Formula; Symmetry; Case; Theory; Remark; Formation energy [eV per atom]
Ga2SeS; P-6m2, no. 187; -; r²SCAN+D4; -; -0.7
MgAlInS4; Imma, no. 74; -; LDA; doubtful: it includes the strain energy of another functional's geometry; -1.1
Fe5Co2Pd3; P4/mmm, no. 123; -; PET-OMat-S (machine-learned potential); -; 0.0
AgInCl4; C2/m, no. 12; two-dimensional crystal, 1 ML; PET-OMat-S+D3(BJ) (machine-learned potential); -; -1.1
Zn3CdO4; Pm-3m, no. 221; -; PBEsol; -; -1.2
CaAgAs; P6_3/mmc, no. 194; -; TPSS; doubtful: it includes the strain energy of another functional's geometry; -0.7
CrTaSe4; Pmn2_1, no. 31; -; MS2; doubtful: it includes the strain energy of another functional's geometry; -0.7
Ta2NbSb; Ama2; -; WC; doubtful: it includes the strain energy of another functional's geometry; -0.2
Ge2SSe; Pmc2_1, no. 26; two-dimensional crystal, 1 ML; LDA; -; -0.2
CaCoSi2O6 pyroxene; -; -; PBEsol; -; -2.5
Li2Zn; R3m, no. 160; -; PBE; -; -0.1
InGaSe2; R3m, no. 160; two-dimensional crystal, 1 ML; PBEsol+D3(BJ); doubtful: it includes the strain energy of another functional's geometry; -0.3